[GW (G₀W₀@HSE06)] cesium sodium phosphide CsNa₂P (space group Fm3̄m): calculated lowest direct band-gap energy E_dir = 2.265 eV
[MGGAC] C₁₀H₁₂N₂O₈Se₂ (space group P1̄): calculated lowest direct band-gap energy E_dir = 4.318 eV
[mBJ] CS₂ (space group P4₂/mnm), at a pressure of 1 GPa: calculated lowest direct band-gap energy E_dir = 3.245 eV
[r2SCAN+D3(BJ)+SOC] S₂As₂O₉ (space group P2₁/c), at a pressure of 1 GPa: calculated lowest direct band-gap energy E_dir = 4.963 eV
[B3PW91] Sr₆SbP₅ (space group P31m): calculated lowest direct band-gap energy E_dir = 2.129 eV
[vdW-DF] CuBiS2 (space group I-42d): calculated lowest direct band-gap energy E_dir = 0.684 eV; vs experimental value: CuBiS2 (Pnma): band gap = 1.65 eV (approximate value)
[DSH] C₉H₅N (space group P1̄), at a pressure of 1 GPa (remark: doubtful: the k-mesh, or the interpolation on it, may be too coarse): calculated lowest direct band-gap energy E_dir = 4.788 eV
[r2SCAN meta-GGA] C₂H₆Zn (space group P2₁/c): calculated lowest direct band-gap energy E_dir = 4.911 eV